{"formula": "LiNbO3-type ZnSnO3", "sg": "R3c", "case": "Al on Sn's site, in the growth that favours it most", "xc": "r²SCAN with HSE06 band edges", "formation energy with Fermi level at valence band top (charge +1) [eV]": 2.29, "formation energy with Fermi level at valence band top (charge 0) [eV]": 2.35, "formation energy with Fermi level at valence band top (charge -1) [eV]": 3.32}
{"formula": "CsHIF7", "sg": "P-1", "case": "neutral vacant hydrogen site (Va_H), under hydrogen-rich conditions", "xc": "r2SCAN", "unrelaxed formation energy [eV]": 3.91, "change of net moment [μB]": 1}
{"formula": "CrVMo2O6 (10-14)", "sg": "R3", "case": "terminated by half a plane of O over 2 O and 2 Mo and, on the other side, terminated by half a plane of O over 2 O and CrV", "xc": "r²SCAN+U", "mean surface energy [J/m²]": 1.74, "mean tensile surface stress averaged over directions [N/m]": 0.7}
{"formula": "YNiAl4Ge2", "sg": "R-3m", "case": "(10-14) surface, ending in Al over Al and Ge", "xc": "r2SCAN", "outer atoms move out from slab middle (Al) [Å]": -0.23}